GeHfN₈Si₄ (space group Pm); PBEsol; average electron effective mass 0.57 mₑ
SnSiS4 (space group P-4m2); PBE+D3(BJ); lattice parameter a 3.532 angstrom; unit cell dimension c 10.99 angstrom
CdZnS2 (space group P3m1), (11-20) surface, 5.9 Å film; revPBE; ionization potential (IP) 6.07 eV
Al₃N₂P₂Y (space group Cm); PBE; mean N–neighbor distance (2 nearest neighbors) 1.943 angstrom; mean P–neighbor distance (2 nearest neighbors) 2.350 angstrom
Mg₂AuCu₃ intermetallic (space group R3̄m), v_Cu⁰ defect, -0.75% equibiaxial strain in (0001) ∥ cubic {111}, supercell size: 24 atoms; WC; average DOS within approximately ±0.4 eV of the Fermi level 0.358 states/eV per atom
Ga₂Ni₆P (space group P6̄2m); LDA; volume per atom 11.0 A^3/atom
cubic AsGa, (110) surface, 14.1 Å thick layer; HSE06@PBE; CBM depth below vacuum 3.91 eV; vs lab value: electron affinity 4.07 eV (single crystal, (110) face, photoelectric threshold minus gap)
fcc Au, (111) surface, 11.8 Å thick layer; PBEsol; vacuum work function 5.33 eV; vs lab value: work function 5.3 eV (single crystal, (111) face)
ZrTiO4 (space group C2/m), (100) surface, 15.4 Å film; PBE; ionization potential (IP) 6.00 eV
InS₂SbTe, two-dimensional crystal; PBEsol; lattice parameter a 3.941 angstrom; average nearest-neighbor distance 2.741 angstrom; vertical distance between the top and bottom atoms 6.392 angstrom; mean S–neighbor distance (3 nearest neighbors) 2.698 angstrom
K₂PPb₂Sb (space group P3m1); PBEsol0; theoretical largest gap near EF 1.208 eV; theoretical energy gap between occupied and unoccupied states 1.208 eV
mercury cadmium zinc oxide (HgCd₂ZnO₄) (space group P3m1), (112̄0) surface, 5.2 Å thick layer; vdW-DF2 (remark: doubtful: it includes the strain energy of another functional's geometry); surface formation energy 0.85 J/m²
indium gallium aluminum nitride (In₂GaAlN₄) (space group Pm), Alᵢ⁰ defect, 32-atom supercell, referenced to the pure elements; MACE-MPA-0 (machine-learned potential); formation energy E_f 3.03 eV
magnesium copper zinc oxide (MgCuZnO₃) (space group P3m1), (112̄0) surface, 8.0 Å thick layer; PBEsol; average nearest-neighbor distance 1.894 angstrom; z_max − z_min of the slab's atomic positions 6.522 angstrom; minimum nearest-neighbour distance 1.814 angstrom
Pt₃Se₄Te₂ (space group P3m1), two-dimensional crystal, number of layers: 1; LDA; energy of cleavage 0.62 J/m²
ZrWCO (space group R3m), Hf substituting for Zr, 1 in 7; PET-MAD-S 1.6 (machine-learned potential); ΔE_sub -0.20 eV
Y3InGa3AlN8 (space group C222); revTPSS (remark: doubtful: it includes the strain energy of another functional's geometry); enthalpy of mixing ΔH_mix from the C222 end members Y₃In₄AlN₈ and Y₃Ga₄AlN₈ -1.194 meV per atom
Na4PdPtAs4 (space group C2/m); PW91 (remark: doubtful); average DOS within approximately ±0.2 eV of the Fermi level 0.132 states/eV per atom
NbWMo (space group Fmm2); PBEsol; average DOS within approximately ±0.2 eV of the Fermi level 0.486 states/eV per atom; ⟨vF⟩ 8.082 10⁵ m/s
hafnium titanium oxide (HfTiO₄) (space group Pmc2₁), In_Ti defect, substituted fraction x = 1/4; PBE0; theoretical largest gap near EF 3.901 eV; theoretical energy gap between occupied and unoccupied states 1.760 eV; M_tot per cell 1 μB; largest atomic spin magnetic moment 0.561 μB; vs lab value: HfTiO4 (orthorhombic, Pbcn): optical gap 3.42 eV (film, annealed, indirect allowed transition, XPS Hf:Ti 0.38:0.62, optical absorption)
lead zirconium titanium oxide (Pb₂ZrTiO₆) (space group Pmm2), N_O defect (next to 2 Zr), 16.7% N doping; r2SCAN; M_tot per cell 0.981 μB; largest atomic spin magnetic moment 0.540 μB
Mg2Sn2As3 (space group R3m), (11-20) surface, 8.1 Å film; PBEsol; ionization potential (IP) 4.28 eV
MgSb₂Si (space group Pna2₁); PBE; E_form -0.04 eV per atom
Mg2Cd (space group Cmcm); PBE; average DOS within approximately ±0.2 eV of the Fermi level 0.318 states/eV per atom